Calculated properties

## ZrNiB4 (space group Cmmm)
PET-OMat-S (machine-learned potential) results
heat of formation: -0.58 eV atom⁻¹

## TaAl2 (space group Pnma), neutral O interstitial, 24-atom cell, Ta-rich
DFT-r2SCAN results
formation energy: -2.17 eV

## ZrWGe (space group Pnma)
rev-vdW-DF2 results
density of states within about 0.4 eV of the Fermi energy: 0.414 states/eV per atom

## Hg2Zn4S5Se (space group P3m1), In_Hg (site 1 of 2), 1 in 6
DFT-PBEsol results
remark: doubtful
ΔE_sub: -0.03 eV

## Pd7Al (space group Fm-3m), Pd_Al×, 32-atom cell, Al-rich
DFT-r2SCAN results
remark: doubtful
formation energy: 2.74 eV

## WCr3Al2C2 (space group P3m1), (11-20) surface, 7.2 Å film
DFT-PBEsol results
remark: doubtful
surface energy σ: 2.87 J m-2

## Si3CN4 (space group Pm)
DFT-r2SCAN results
mean atomic volume: 10.6 Å³ per atom

## Ba2CuO3 (space group Immm)
DFT (LDA) results
density of states within about 0.4 eV of the Fermi energy: 0.129 states/eV per atom

## CrPd3Cu3 (space group P63/m), (0001) surface, 6.6 Å film
PBEsol+DMFT results
remark: not the ground state
largest screened d-shell local moment in the paramagnetic phase: 4.416 μB
max. instantaneous d moment: 4.488 μB

## Ba2AuCu (space group Fm-3m), (110) surface, 8.2 Å film
DFT-HSE06 results
remark: doubtful: it includes the strain energy of another functional's geometry
surface energy σ: 0.43 J m-2

## InAlS2 (space group C2/m), (110) surface, 15.2 Å film
DFT-PBEsol results
EA: 4.54 eV

## TiS (space group P-6m2), O_S, 1 in 18
DFT-r2SCAN results
unit-cell parameter a: 3.246 Å
unit-cell parameter c: 3.191 Å
average of the 6 shortest interatomic distances from the doping site: 2.357 Å
relative change in mean atomic volume: -1.812 %